With r2SCAN, we obtain for LaYPS [R3m, no. 160] a single-crystal elastic constant C11 of 152 GPa, a single-crystal elastic constant C12 of 44.0 GPa, a single-crystal elastic constant C13 of 61.2 GPa, a single-crystal elastic constant C33 of 133 GPa, a single-crystal elastic constant C44 of 69.8 GPa and a single-crystal elastic constant C14 of 22.0 GPa.
Calculations on Ti4CoNiP2 [Pm] with r2SCAN yield a lightness (L*) of 76, a CIELAB a* of 0.00, a yellowness (b*) of 0.00 and a chroma in the CIE L*a*b* colour space of 0.00.
With r²SCAN+U, we obtain for Zn2V3O8 [R-3m, no. 166] a mean Bader charge on zinc atoms of 1.37 e, a mean Bader charge on vanadium atoms of 2.21 e and a mean Bader charge on oxygen atoms of -1.17 e.
Calculations on La2MgPd3Ge4 [P-4m2, no. 115] with r2SCAN yield a Ge 4s electron count per atom (filled states) of 1.4, an occupied Ge 4s band center relative to the Fermi level of -8.60 eV, a Ge 4p electron count per atom (filled states) of 3.0 and an occupied Ge 4p band center relative to the Fermi level of -2.78 eV.
Calculations on MgW2Rh9 [P4/mmm, no. 123] with r2SCAN yield a reflectance dip wavelength of 610 nm and a reflectance at the dip of 64 %.
With r2SCAN, we obtain for Cs2BaPu3O12 [P-1, no. 2] an effective density of states in the valence band at 300 K of 5.4e+20 per cm³, an energy separation to the next valence band of the same spin of 0.36 eV and an energy separation between the spin-up and spin-down valence-band maxima of 0.54 eV.
Calculations on LaGeSe3 [P2_1/c, no. 14] with r²SCAN+rVV10 yield a mean Bader charge on lanthanum atoms of 1.89 e, a mean Bader charge on germanium atoms of 0.74 e and a mean Bader charge on selenium atoms of -0.88 e.
Calculations on Y3Mg2Ir2PdZn [Amm2, no. 38] with r2SCAN yield an interband ε2 at 3 eV of 13 and an interband ε2 at 5 eV of 5.3.
Calculations on LaCo4Zn8 [I4/mmm, no. 139] with r2SCAN yield an E_f of -0.15 eV per atom.
Calculations on Sr2Au5Al [I4mm, no. 107] with r2SCAN yield an unscreened free-electron (Drude) plasma energy of 4.80 eV, a lowest principal unscreened plasma frequency of 3.31 eV, a −ε1/ε2 at 633 nm of 0.22, a solar energy absorption of an opaque layer of 35 %, a daylight transmittance of a 10 nm film of 25 % and a width of the energy range where the principal components of Re ε differ in sign of 0.00 eV.
With r2SCAN, we obtain for Mg2AgAu [P4/mmm] an unscreened free-electron (Drude) plasma energy of 8.35 eV, a lowest principal unscreened plasma frequency of 8.18 eV, a lowest plasmon energy ħω_pl of 7.87 eV, a −ε1/ε2 at 633 nm of 2.1, a solar energy absorption of an opaque layer of 15 % and a daylight transmittance of a 10 nm film of 30 %.
Calculations on NbNiRhZn [F-43m, no. 216] with r2SCAN yield a mean Bader basin volume V_Bader of Nb of 13.1 Å³, a mean Bader basin volume V_Bader of Ni of 13.1 Å³, a mean Bader basin volume V_Bader of Rh of 17.9 Å³ and a mean Bader basin volume V_Bader of Zn of 11.9 Å³.
Calculations on La2Rh4Zn3 [Cmce, no. 64] with r2SCAN yield a computed Eg of 0.00 eV.
With r2SCAN, we obtain for Mn2Pd8Sb [C2/m, no. 12] a mean Bader charge on manganese atoms of 0.91 e, a mean Bader charge on palladium atoms of -0.31 e and a mean Bader charge on antimony atoms of 0.64 e.
With r²SCAN+rVV10, we obtain for the 119Sn Mössbauer spectrum of Sn6AsTe3Se2 [C2/m] a mean isomer shift δ with respect to CaSnO3 or SnO2 of 3.33 mm/s.
Calculations on Sr6Ca5 [Immm, no. 71] with r2SCAN yield an atomic volume of 51.2 A^3/atom.